DFT results

Mg₈Hg₈Cd₁₆TeSe₃₁ (space group Cm) | HSEsol | magnetic moment 0.0 μ_B/atom
La₁₆VSi₁₁ (space group P-4) | PBEsol | magnetic moment 0.0 μ_B/atom
DyCu₄Al (space group P-6m2) | r²SCAN (remark: 4f moments left out) | magnetic moment 0.0 μ_B/atom
Cs₂NaSb (space group P6₃/mmc) | r²SCAN+rVV10 | magnetic moment 0.0 μ_B/atom
bixbyite indium oxide | r²SCAN | magnetic moment 0.0 μ_B/atom
CaMo₂O₇ (space group P2₁) | HSE06 | magnetic moment 0.0 μ_B/atom
Cs₃(CO₃)Cl (space group R-3c) | r²SCAN+rVV10 | magnetic moment 0.0 μ_B/atom
KLi2BO3 (space group Pnma) | r²SCAN | magnetic moment 0.0 μ_B/atom
MgCd5P2Cl6 (space group P-3m1) | r²SCAN+rVV10 | magnetic moment 0.0 μ_B/atom
Sc₂InS₄ (space group C2/m) | r²SCANh | magnetic moment 0.0 μ_B/atom
Gd₇CoSc₈O₁₆ (space group R-3m) | HSE06 (remark: the magnetic order is undecided) | magnetic moment 0.3 μ_B/atom
Rb₂Pb₄O₇ (space group P-1) | r²SCAN | magnetic moment 0.0 μ_B/atom
Zr₂SbAs (space group R3m) | r²SCAN | magnetic moment 0.0 μ_B/atom
Ir2ZrSi (space group Cmcm) | r²SCAN | magnetic moment 0.0 μ_B/atom
Ba₂LaAg₅Se₆ (space group C2/m) | r²SCAN+rVV10 | magnetic moment 0.0 μ_B/atom
Nd₈YCr₇O₂₄ (space group P-1) | r²SCAN+U (remark: 4f moments left out) | magnetic moment 0.1 μ_B/atom